## GaAs (space group F-43m), 90-degree Shockley partial, Burgers vector 1/6⟨112⟩, line along ⟨110⟩, glide plane (111), core structure: glide set, with the double-period reconstruction, dipole array with cores 20 Å apart
r2SCAN results
remark: not checked against measurements
θ_min at the Ga core: 92 deg
max. bond angle, Ga dislocation core: 136 deg
min. ΔV_Voronoi/V_bulk, Ga core: -5.1 %
maximum Voronoi volumetric strain of an atom at the Ga core, relative to bulk: 8.1 %

## GaP (space group F-43m), perfect screw dislocation, Burgers vector 1/2⟨110⟩, line along ⟨110⟩, lowest core structure found, dipole array with cores 19 Å apart
r2SCAN results
remark: not checked against measurements
minimum bond angle in the dislocation core: 85 deg
max. bond angle in the core region: 127 deg
(ΔV/V_bulk)_min of the atomic Voronoi cells at the core: -4.6 %
max[(V_Voronoi − V_bulk)/V_bulk] over core atoms: 9.2 %

## ZnO (space group P6_3mc), 90° Shockley partial on (0001), Burgers vector 1/3⟨1-100⟩, line along ⟨11-20⟩, glide plane (0001), core structure: glide set, unreconstructed, dipole array with cores 15 Å apart
r2SCAN results
remark: not checked against measurements; the cell has little or no gap, so it may not be converged
θ_min at the O core: 97 deg
max. bond angle, O dislocation core: 122 deg

## InN (space group P63mc), basal 90° Shockley partial, Burgers vector 1/3⟨1-100⟩, line along ⟨11-20⟩, glide plane (0001), lowest core structure found, dipole array with cores 12 Å apart
r2SCAN results
remark: not checked against measurements; the cell has little or no gap, so it may not be converged
θ_min at the In core: 69 deg
max. bond angle, In dislocation core: 147 deg

## AlAs (space group F-43m), positive Frank partial dislocation, (111) stacking fault bounded by 1/3⟨111⟩ partials running along ⟨110⟩, minimum-energy core found, arrayed dipoles with a core-to-core spacing of 19 Å
r2SCAN results
remark: not checked against measurements; the cell has little or no gap, so it may not be converged
θ_min at the As core: 75 deg
max. bond angle, As dislocation core: 162 deg

## GaN (space group P63mc), threading edge (a-type) dislocation, Burgers vector 1/3⟨11-20⟩, line along [0001], glide plane (1-100), core structure: 5/7 ring, dipole array with cores 17 Å apart
r2SCAN results
remark: not checked against measurements
minimum bond angle in the dislocation core: 81 deg
max. bond angle in the core region: 135 deg
(ΔV/V_bulk)_min of the atomic Voronoi cells at the core: -8.0 %
max[(V_Voronoi − V_bulk)/V_bulk] over core atoms: 18.4 %

## InAs (space group F-43m), vacancy-type Frank partial dislocation, (111) stacking fault bounded by 1/3⟨111⟩ partials running along ⟨110⟩, minimum-energy core found, arrayed dipoles with a core-to-core spacing of 16 Å
r2SCAN results
remark: not checked against measurements; the cell has little or no gap, so it may not be converged
θ_min at the In core: 88 deg
max. bond angle, In dislocation core: 145 deg

## BAs (space group F-43m), positive Frank partial dislocation, Burgers vector 1/3⟨111⟩, line along ⟨110⟩, fault plane (111), core structure: 5/7 ring, with every atom fourfold, dipole array with cores 17 Å apart
r2SCAN results
remark: not checked against measurements; the cell has little or no gap, so it may not be converged
θ_min at the B core: 86 deg
max. bond angle, B dislocation core: 137 deg

## ZnTe (space group F-43m), 30-degree Shockley partial, Burgers vector 1/6⟨112⟩, line along ⟨110⟩, glide plane (111), core structure: glide set, unreconstructed, dipole array with cores 20 Å apart
r2SCAN results
remark: not checked against measurements
θ_min at the Zn core: 94 deg
max. bond angle, Zn dislocation core: 125 deg
min. ΔV_Voronoi/V_bulk, Zn core: -2.4 %
maximum Voronoi volumetric strain of an atom at the Zn core, relative to bulk: 15.0 %

## GaSb (space group F-43m), perfect dislocation with an angle of 60° between Burgers vector and line direction, Burgers vector 1/2⟨110⟩, line along ⟨110⟩, glide plane (111), core structure: glide set, with a 5/7 ring and a single period, dipole array with cores 21 Å apart
r2SCAN results
remark: not checked against measurements
θ_min at the Ga core: 92 deg
max. bond angle, Ga dislocation core: 143 deg
min. ΔV_Voronoi/V_bulk, Ga core: -6.8 %
maximum Voronoi volumetric strain of an atom at the Ga core, relative to bulk: 13.5 %

## AlSb (space group F-43m), 90° Shockley partial, Burgers vector 1/6⟨112⟩, line along ⟨110⟩, glide plane (111), core structure: glide set, with the double-period reconstruction, dipole array with cores 21 Å apart
r2SCAN results
remark: not checked against measurements
θ_min at the Sb core: 95 deg
max. bond angle, Sb dislocation core: 133 deg
min. ΔV_Voronoi/V_bulk, Sb core: -5.6 %
maximum Voronoi volumetric strain of an atom at the Sb core, relative to bulk: 7.9 %

## AlP (space group F-43m), 90-degree Shockley partial, Burgers vector 1/6⟨112⟩, line along ⟨110⟩, glide plane (111), core structure: glide set, with the double-period reconstruction, dipole array with cores 19 Å apart
r2SCAN results
remark: not checked against measurements
θ_min at the Al core: 93 deg
max. bond angle, Al dislocation core: 137 deg
min. ΔV_Voronoi/V_bulk, Al core: -5.0 %
maximum Voronoi volumetric strain of an atom at the Al core, relative to bulk: 8.1 %

## BP (space group F-43m), vacancy-type Frank partial dislocation, Burgers vector 1/3⟨111⟩, line along ⟨110⟩, fault plane (111), core structure: 5/7 ring, with every atom fourfold, dipole array with cores 13 Å apart
r2SCAN results
remark: not checked against measurements; the cell has little or no gap, so it may not be converged
θ_min at the B core: 86 deg
max. bond angle, B dislocation core: 136 deg

## SiC (space group F-43m), 90° Shockley partial, Burgers vector 1/6⟨112⟩, line along ⟨110⟩, glide plane (111), core structure: glide set, with the double-period reconstruction, dipole array with cores 15 Å apart
r2SCAN results
remark: not checked against measurements
θ_min at the C core: 92 deg
max. bond angle, C dislocation core: 136 deg
min. ΔV_Voronoi/V_bulk, C core: -8.1 %
maximum Voronoi volumetric strain of an atom at the C core, relative to bulk: 7.3 %

## InP (space group F-43m), perfect dislocation with an angle of 60° between Burgers vector and line direction, Burgers vector 1/2⟨110⟩, line along ⟨110⟩, glide plane (111), core structure: glide set, with a 5/7 ring and a single period, dipole array with cores 20 Å apart
r2SCAN results
remark: not checked against measurements
θ_min at the P core: 83 deg
max. bond angle, P dislocation core: 136 deg
min. ΔV_Voronoi/V_bulk, P core: -9.4 %
maximum Voronoi volumetric strain of an atom at the P core, relative to bulk: 8.2 %

## CdTe (space group F-43m), 30° Shockley partial, Burgers vector 1/6⟨112⟩, line along ⟨110⟩, glide plane (111), lowest core structure found, dipole array with cores 22 Å apart
r2SCAN results
remark: not checked against measurements
θ_min at the Cd core: 93 deg
max. bond angle, Cd dislocation core: 125 deg
min. ΔV_Voronoi/V_bulk, Cd core: -2.0 %
maximum Voronoi volumetric strain of an atom at the Cd core, relative to bulk: 15.5 %